Computed values

Crystal; Space group; Theory; Calculated E_gap [eV]
RbSrIrH6; F-43m, cubic; HSE12; 4.9